A Si atom (bonded to 1 H at 1.51 Å and 3 N at 1.68 to 1.78 Å; 2.3 Å from the defect's centre; 2.1 Å into the amorphous Si3N4 from the interface at the metal face (0001) of Al0.25Ga0.75N) at interstitial H (charge +1; 1.8 Å into the amorphous Si3N4 from the interface at the metal face (0001) of Al0.25Ga0.75N) in a stack of Si3N4 on polar-face Al0.25Ga0.75N was studied in r2SCAN ΔSCF on HSE06 geometries (remark: atoms' shifts narrowly missed their lab check; one small model of the interface; includes a wider rearrangement of the stack; a bond of the stack has broken; the frozen core made Si's shifts 12% too large in test molecules), where its Si 2p binding energy shift relative to the average inside the defect-free amorphous Si3N4 equals -0.82 eV. Within r2SCAN ΔSCF on HSE06 geometries, a Si atom (bonded to 3 C at 1.86 to 1.88 Å; 2.7 Å from the defect's centre; 0.9 Å into the 4H-SiC from the interface at the Si face (0001) of 4H-SiC) at interstitial H (charge 0; spin moment 1 μB; 1.2 Å into the amorphous SiO2 from the interface at the Si face (0001) of 4H-SiC) in a stack of SiO2/4H-SiC (polar faces) (remark: atoms' shifts narrowly missed their lab check; one small model of the interface; the mean of any spin-split line; the frozen core made Si's shifts 12% too large in test molecules) is found to have a defect-induced shift in the Si 2p binding energy of the same atom of -0.44 eV. A Si atom (bonded to 1 O at 1.62 Å, 1 F at 1.78 Å, 1 Si at 2.35 Å and 1 Ge at 2.44 Å; bonded to the added F; 0.3 Å into the Si0.75Ge0.25 from the Si0.75Ge0.25/SiO2 interface at the channel's upper face) at an O vacancy with added F (charge +1; at the Si0.75Ge0.25/SiO2 interface at the channel's upper face) in a stack of HfO2/SiO2 on Si0.75Ge0.25(001) strained to Si was studied in r2SCAN ΔSCF on HSE06 geometries (remark: atoms' shifts narrowly missed their lab check; one small model of the interface; the alloy is an ordered stand-in; a final state kept from drawing electrons into an empty level; the frozen core made Si's shifts 12% too large in test molecules), where its defect-induced shift in the Si 2p binding energy of the same atom equals 1.01 eV. An added Si atom (bonded to 4 N at 1.71 to 1.80 Å; 6.8 Å into the amorphous Si3N4 from the interface) at interstitial Si (charge +2; 6.8 Å into the amorphous Si3N4 from the interface) in a stack of SiO2/Si3N4 stack was studied in PBEsol ΔSCF on HSE06 geometries (remark: atoms' shifts narrowly missed their lab check; one small model of the interface; includes a wider rearrangement of the stack; a bond of the stack has broken; the frozen core made Si's shifts 12% too large in test molecules; not converged with the cell's size), where its Si 2p binding energy shift relative to the average inside the defect-free amorphous Si3N4 equals 1.01 eV and its initial-state component of the Si 2p binding-energy shift, referenced to the average peak position inside the pristine a-Si3N4 equals 1.03 eV.